First-principles data

| Compound | Method | Remark | Result |
|---|---|---|---|
| amorphous Si23.5Na11.8Zr3.9O60.8 | r2SCAN with HSE06's shift | a learned potential made the glass | computed Tauc gap energy ET 5.92 eV; refractive index (633 nm) 1.574 |
| amorphous Sb19Ge16S43Te22 | r2SCAN with HSE06's shift | a learned potential made the glass | refractive index (1550 nm) 2.958 |
| amorphous Ta54Ba46 oxide | r2SCAN+rVV10 | a learned potential made the glass | density 6.744 g/cc; E 56.3 GPa; average cation CN 6.52; average nearest-neighbor bond length 2.409 Å; formation energy per atom -3.22 eV atom⁻¹ |
| amorphous Al20.2Si12.7Y4.5O62.5 | DFT-r2SCAN | a learned potential made the glass | formation energy per atom -3.126 eV atom⁻¹ |
| amorphous Sn14.3Ga8.2In6.8Zr6.5O64.2 | r2SCAN with HSE06's shift | a learned potential made the glass | refractive index (633 nm) 2.032 |
| amorphous Hf20Zr9.3Si4O66.7 | r2SCAN with HSE06's shift | a learned potential made the glass | computed Tauc gap energy ET 5.33 eV; refractive index (633 nm) 2.071 |
| amorphous Ge30.7Si2.7O66.7 | r2SCAN with HSE06's shift | a learned potential made the glass | computed Tauc gap energy ET 4.94 eV; refractive index (633 nm) 1.602 |
| amorphous Si24.2Ba13.6O62.1 | r2SCAN+rVV10 | a learned potential made the glass | density 3.767 g/cc; E 57.1 GPa; average cation CN 5.36; average nearest-neighbor bond length 2.259 Å; formation energy per atom -3.14 eV atom⁻¹ |
| amorphous germanium-tellurium-selenium (23 at.% Ge, 39 at.% Te and 38 at.% Se) | DFT-r2SCAN | a learned potential made the glass | static dielectric constant 14.5 |
| amorphous Zn13.1Ge11.9In11.5Hf3.2O60.4 | r2SCAN with HSE06's shift | a learned potential made the glass | refractive index (633 nm) 1.957 |
| amorphous Hf20Zr9.3Ti4O66.7 | DFT-r2SCAN | a learned potential made the glass | static dielectric constant 20.5 |
| amorphous In55Zn26W19 oxide | r2SCAN with HSE06's shift | a learned potential made the glass | computed Tauc gap energy ET 3.15 eV; refractive index (633 nm) 2.077 |
| amorphous germanium-arsenic-tellurium-sulfur (14 at.% Ge, 7 at.% As, 23 at.% Te and 56 at.% S) | r2SCAN with HSE06's shift | a learned potential made the glass | refractive index (1550 nm) 2.647 |
| amorphous Ti89Zr11 oxide | r2SCAN with HSE06's shift | a learned potential made the glass | computed Tauc gap energy ET 4.08 eV; refractive index (633 nm) 2.396 |
| amorphous La30Hf26Ta22Y22 oxide | DFT-r2SCAN | a learned potential made the glass | static dielectric constant 19.5 |
| amorphous La22.3Si11.3Al4.2O62.3 | r2SCAN with HSE06's shift | a learned potential made the glass | computed Tauc gap energy ET 5.78 eV; refractive index (633 nm) 1.867 |
| amorphous Sn77Ga23 oxide | r2SCAN+rVV10 | a learned potential made the glass | density 6.454 g/cc; E 143 GPa; average cation CN 5.77; average nearest-neighbor bond length 2.043 Å; formation energy per atom -1.79 eV atom⁻¹ |
| amorphous Si25.6Al13.2O41.6N19.6 | r2SCAN+rVV10 | a learned potential made the glass | density 2.820 g/cc; E 141 GPa; average cation CN 4.14; average nearest-neighbor bond length 1.732 Å; formation energy per atom -2.35 eV atom⁻¹ |
| amorphous antimony-selenium-sulfur (23 at.% Sb, 49 at.% Se and 28 at.% S) | r2SCAN+rVV10 | a learned potential made the glass | density 4.346 g/cc; E 16.8 GPa; average nearest-neighbor bond length 2.483 Å; formation energy per atom -0.0450 eV atom⁻¹ |
| amorphous silicon-antimony-tellurium-selenium (33 at.% Si, 20 at.% Sb, 32 at.% Te and 15 at.% Se) | r2SCAN with HSE06's shift | a learned potential made the glass | refractive index (1550 nm) 3.322 |
| amorphous Hf78Zr22 oxide | r2SCAN with HSE06's shift | a learned potential made the glass | computed Tauc gap energy ET 5.23 eV; refractive index (633 nm) 2.129 |
| amorphous La29.5Hf6Y4.4O54.7N5.4 | r2SCAN+rVV10 | a learned potential made the glass | density 6.531 g/cc; E 82.4 GPa; average cation CN 6.11; average nearest-neighbor bond length 2.391 Å; formation energy per atom -3.48 eV atom⁻¹ |
| amorphous arsenic-selenium-sulfur (7 at.% As, 60 at.% Se and 33 at.% S) | r2SCAN+rVV10 | a learned potential made the glass | density 3.480 g/cc; E 10.4 GPa; average coordination number Z 2.07; average nearest-neighbor bond length 2.275 Å; formation energy per atom 0.0792 eV atom⁻¹ |
| amorphous Zr26.3Si7O66.7 | DFT-r2SCAN | a learned potential made the glass | static dielectric constant 19.2 |
| amorphous Ca22.6Si22.6O29.1N25.8 | r2SCAN+rVV10 | a learned potential made the glass | density 2.929 g/cc; E 105 GPa; average cation CN 4.89; average nearest-neighbor bond length 2.128 Å; formation energy per atom -2.29 eV atom⁻¹ |
| amorphous germanium-arsenic-selenium (11.5 at.% Ge, 12 at.% As and 76.5 at.% Se) | r2SCAN+D3 | a learned potential made the glass | computed Eg excluding tail states 1.76 eV |
| amorphous Hf30.8Al5O54.6N9.6 | r2SCAN with HSE06's shift | a learned potential made the glass | computed Tauc gap energy ET 4.36 eV; refractive index (633 nm) 2.177 |
| amorphous Si:H (51 at.% Si and 49 at.% H, ρ = 1.720 g/cm³) | r2SCAN with HSE06's shift | a learned potential made the glass; this method failed a lab check: refractive index | refractive index (633 nm) 2.821 |
| amorphous arsenic-selenium-sulfur (27 at.% As, 65 at.% Se and 8 at.% S) | r2SCAN+rVV10 | a learned potential made the glass | density 4.226 g/cc; E 14.0 GPa; average coordination number Z 2.27; average nearest-neighbor bond length 2.389 Å; formation energy per atom 0.00708 eV atom⁻¹ |
| amorphous Zr21.2La8.3Hf5.2O65.3 | r2SCAN+rVV10 | a learned potential made the glass | density 6.308 g/cc; E 124 GPa; average cation CN 6.66; average nearest-neighbor bond length 2.234 Å; formation energy per atom -3.71 eV atom⁻¹ |
| amorphous Ta20.6Ti7.7Sr2.5O69.3 | DFT-r2SCAN | a learned potential made the glass | static dielectric constant 19.6 |
| amorphous silicon-selenium (47 at.% Si and 53 at.% Se) | r2SCAN with HSE06's shift | a learned potential made the glass | refractive index (1550 nm) 2.454 |